{"formula": "gas-phase reaction GaBr3 + H2S → GaBr2(SH) + HBr", "xc": "ωB97M(2)//PBE0-D3(BJ)", "remark": "not checked against measurements", "heat of reaction at 298 K (ΔH, negative if exothermic) [kJ/mol]": 29.2}
{"formula": "gas-phase reaction Co(acac)2 + H2O → Co(OH)(acac) + Hacac", "case": "acac: acetylacetonato", "xc": "ωB97M(2)//PBE0-D3(BJ)", "remark": "not checked against measurements", "heat of reaction at 298 K (ΔH, negative if exothermic) [kJ/mol]": 124.8}
{"formula": "gas-phase reaction Mo((CH3)3CN)2(N(CH3)2)2 → Mo((CH3)3CN)(N(CH3)2)2 + (CH3)3CN", "xc": "r2SCAN-D4//PBE0-D3(BJ)", "remark": "not checked against measurements; a ground state's spin is unsure; a species has a lower, rearranged form", "ΔH_rxn at 298 K [kJ/mol]": 481.1}
{"formula": "gas-phase reaction Al(CH3CH(CH2)CH3)2(iPr-amd) → AlH(CH3CH(CH2)CH3)(iPr-amd) + CH3C(CH2)CH3", "case": "iPr-amd: N,N'-diisopropylacetamidinate", "xc": "r2SCAN+rVV10//PBE0-D3(BJ)", "remark": "the same calculation in ωB97M-V missed its lab check", "ΔH_rxn at 298 K [kJ/mol]": 107.7}
{"formula": "gas-phase reaction TaF5 + SiH4 → TaHF4 + SiH3F", "xc": "ωB97M-V//PBE0-D3(BJ)", "remark": "not checked against measurements", "heat of reaction at 298 K (ΔH, negative if exothermic) [kJ/mol]": 47.7, "ΔG_rxn at 298 K and 1 bar [kJ/mol]": 41, "ΔG_rxn at 500 K and 1 bar [kJ/mol]": 35, "ΔG_rxn at 700 K and 1 bar [kJ/mol]": 31}
{"formula": "the gas-phase reaction SnCl3(NHMe) → SnHCl3 + HN=CH2", "xc": "PBE0-D3(BJ)", "remark": "not checked against measurements", "heat of reaction at 298 K (ΔH, negative if exothermic) [kJ/mol]": 121.0, "reaction entropy at a temperature of 298 K and a pressure of 1 bar [J/(mol K)]": 146}
{"formula": "gas-phase reaction Zr(MeCp)(OiPr)3 → Zr(MeCp)(OH)(OiPr)2 + propene", "xc": "ωB97M-V//PBE0-D3(BJ)", "remark": "not checked against measurements", "heat of reaction at 298 K (ΔH, negative if exothermic) [kJ/mol]": 71.6, "ΔG_rxn at 298 K and 1 bar [kJ/mol]": 16, "ΔG_rxn at 500 K and 1 bar [kJ/mol]": -25, "ΔG_rxn at 700 K and 1 bar [kJ/mol]": -66}
{"formula": "gas-phase reaction SbH2(OEt) → SbH + EtOH", "xc": "PBE0-D3(BJ)", "remark": "not checked against measurements", "heat of reaction at 298 K (ΔH, negative if exothermic) [kJ/mol]": 94.4, "reaction entropy at a temperature of 298 K and a pressure of 1 bar [J/(mol K)]": 145}